Computed values

formula & symmetry & system & theory & formation energy from the elements [eV per atom] & measured \\
\hline
hexagonal VZrN2 & P-6m2 & - & PBE & -1.2 & - \\
hexagonal FeMn3SmSi & P6/mmm & - & PBE & -0.1 & - \\
trigonal GaIn2NSb2 & P3m1 & - & PBEsol & 0.2 & - \\
tetragonal AlAuNa2Cl6 & P4/mmm & - & LDA & -1.3 & - \\
α-WO3 & P4/nmm & - & LDA & -2.5 & WO3 (monoclinic, P21/c): formation enthalpy -842.7 kJ/mol, or -2.184 eV/atom (298 K) \\
orthorhombic Fe6Sr4SeO16 & Fmm2 & - & PBE+U & -2.1 & - \\
orthorhombic Zr2AlKO6 & Amm2 & relaxed from the Cm phase & PBEsol & -2.9 & - \\
Li2HgSn & F-43m & - & PBEsol & -0.4 & - \\